Computed values

With r2SCAN, we obtain for Cs5P5Se12 (space group P-4) an energy of formation of -0.75 eV/atom.
With LAK, we obtain for orthorhombic antimony(III,V) oxide (space group Pna21) an energy of formation of -1.50 eV/atom. Measurements on SbO2 (Pna21) find a formation enthalpy of -907.5 kJ/mol for Sb2O4 (cervantite, 298.15 K).
Calculations on calciotantite (Ta4CaO11) with HSE06 yield an energy of formation of -3.06 eV/atom.
With optB88-vdW, we obtain for pyrite-type nickel diselenide an energy of formation of -0.26 eV/atom. As measured, it has a formation enthalpy of -115.5 kJ/mol, or -0.399 eV/atom (298.15 K, direct reaction calorimetry).
Calculations on magnesite (MgCO3) (space group R-3c) with PBE yield an energy of formation of -2.03 eV/atom. When MgCO3 (R-3c) is measured, the formation enthalpy is -1096.2 kJ/mol (magnesite, 298 K).
Calculations on tetragonal gadolinium orthovanadate (space group I41/amd) with PBE+U yield an energy of formation of -3.16 eV/atom.
With r2SCAN+D3, we obtain for PrRu4P12 (space group Im-3) an energy of formation of -0.79 eV/atom.
Calculations on tetragonal InPS4 (space group I-4) with LAK yield an energy of formation of -0.55 eV/atom.